With DFT-r2SCAN, we obtain for the (013) surface of HfNiSi in Pnma (no spin) a surface energy of 2.33 J/m2.

Calculations on Ac₃FeAl₂O₉(010) surface in C2/m, monoclinic with r²SCAN+U yield a surface energy of 1.58 J/m2.

With DFT-r2SCAN, we obtain for the (113) surface of Hf2GeSi3 in Amm2 a surface energy of 1.52 J/m2.

With DFT-r2SCAN, we obtain for the (010) surface of Y3Ge5 in Fdd2 a surface energy of 0.82 J/m2.

Calculations on WSiO₅(001) surface in P4/n, tetragonal with r²SCAN+U+rVV10 yield a surface energy of 0.49 J/m2.

With DFT-r2SCAN, we obtain for Zn₂Be₃Te₅(102̄) surface in P2₁, monoclinic a surface energy of 0.34 J/m2.

With DFT-r2SCAN, we obtain for Na₃SbO(001) surface in P1̄, triclinic a surface energy of 0.27 J/m2.

With DFT-r2SCAN, we obtain for FeCo₂Ge₂As₄(011) surface in P2₁/c, monoclinic (no spin) a surface energy of 1.24 J/m2.

With DFT-r2SCAN, we obtain for Gd₃Si₆N₁₁(101) surface in P4bm, tetragonal a surface energy of 2.21 J/m2.

With DFT-r2SCAN, we obtain for Ta₂ReSn(001) surface in P4/nmm, tetragonal a surface energy of 0.37 J/m2.

Calculations on LiMgZn₁₂AlGeF₃₂(101̄) surface in P1, triclinic with r²SCAN+rVV10 yield a surface energy of 0.61 J/m2.

With r²SCAN+rVV10, we obtain for SrCaHf₂O₆(100) surface in P4₂/nmc, tetragonal a surface energy of 1.52 J/m2.

With r²SCAN+D4, we obtain for GaTeBr(112̄0) surface in P3m1, trigonal a surface energy of 0.36 J/m2.

With r²SCAN+rVV10, we obtain for Be₂GeSiP₄(111) surface in I4̄2m, tetragonal (remark: may be polar) a surface energy of 1.50 J/m2.

Calculations on the (30-31) surface of gamma-MoC in P-6m2 with DFT (LDA) yield a surface energy of 3.86 J/m2.

With DFT-r2SCAN, we obtain for Hf₂Ta₄Rh₅Ir₂Sb₇(421) surface in C2, monoclinic (remark: may be polar) a surface energy of 1.72 J/m2.

With r²SCAN+rVV10, we obtain for the (101) surface of LaRu2B2 in Fddd a surface energy of 2.04 J/m2.

With DFT-r2SCAN, we obtain for ZrMnGe(013) surface in Pnma, orthorhombic a surface energy of 1.89 J/m2.

With r²SCAN+rVV10, we obtain for the (101) surface of Ir4Si3As2Te3 in C2 a surface energy of 1.49 J/m2.

Calculations on the (010) facet of Ca₈Ga₁₂O₂₅(O₂) in Cmm2, orthorhombic with DFT-r2SCAN yield a surface energy of 1.21 J/m2.

With DFT-r2SCAN, we obtain for Sc₂TaPd₉(113) surface in P4/mmm, tetragonal a surface energy of 1.82 J/m2.

With DFT-r2SCAN, we obtain for RbAcSiO₄(101) surface in Pnma, orthorhombic a surface energy of 0.75 J/m2.

With DFT-r2SCAN, we obtain for MgBeS₂(102) surface in I4̄2d, tetragonal a surface energy of 0.63 J/m2.

With r²SCAN+rVV10, we obtain for Ca₃SnSe₄(100) surface in Pm3̄m, cubic a surface energy of 0.50 J/m2.